{"formula": "Li3Al2NiO6", "sg": "C2/m", "xc": "DFT (PBEsol)", "remark": "doubtful", "electron band mass [m_0]": 4.18}
{"formula": "WMoO6", "case": "2D slab, +0.5% uniaxial strain along the shortest lattice vector", "xc": "rev-vdW-DF2", "electron band mass [m_0]": 0.47}
{"formula": "ZnSe", "sg": "R3m", "case": "with the lattice vectors of ZnS", "xc": "DFT (PBEsol)", "electron band mass [m_0]": 0.12, "experimental value": "unstrained ZnSe (zincblende, F-43m): electron mass 0.17 m_e (300 K, density-of-states)"}
{"formula": "alpha-Hg2MoO4", "case": "uniaxially strained by +2.4% along [001]", "xc": "rev-vdW-DF2", "electron band mass [m_0]": 0.54}
{"formula": "Ag3NaS2", "sg": "Ibam", "case": "on the lattice of Ag3CuS2", "xc": "DFT (LDA)", "electron band mass [m_0]": 0.33}
{"formula": "Mg3Hf2O7", "sg": "Cmc21", "case": "under biaxial strain of +3% in the (001) plane", "xc": "DFT (PBEsol)", "electron band mass [m_0]": 0.39}
{"formula": "Hf2ZrGeO8", "sg": "P2", "xc": "DFT (r2SCAN)", "electron band mass [m_0]": 1.20}
{"formula": "Ga3AlP4", "sg": "P3m1", "xc": "WC", "electron band mass [m_0]": 0.28}
{"formula": "Al2AsP", "sg": "F-43m", "xc": "LAK", "electron band mass [m_0]": 0.34}
{"formula": "Mg3CdS4", "sg": "P-43m", "case": "under biaxial strain of -3% in the (111) plane", "xc": "GLLB-SC", "electron band mass [m_0]": 0.28}
{"formula": "TiWO5", "sg": "Pmma", "xc": "DFT (PBE)", "electron band mass [m_0]": 0.47}
{"formula": "CaHgOS", "sg": "P63mc", "xc": "DFT (LDA)", "electron band mass [m_0]": 0.15}
{"formula": "GaBNP", "sg": "P-6m2", "xc": "rVV10", "electron band mass [m_0]": 0.25}
{"formula": "Si2GeN4", "sg": "P21/m", "case": "uniaxially strained by +2% along [010]", "xc": "DFT (r2SCAN)", "electron band mass [m_0]": 0.40}
{"formula": "CdMg3S3Te", "sg": "P3m1", "case": "under biaxial strain of +2% in the (0001) plane", "xc": "DFT (PBEsol)", "electron band mass [m_0]": 0.20}
{"formula": "Sc2LaAlO6", "sg": "R3", "case": "with the lattice vectors of Sc2InAlO6", "xc": "DFT (PBEsol)", "electron band mass [m_0]": 2.28}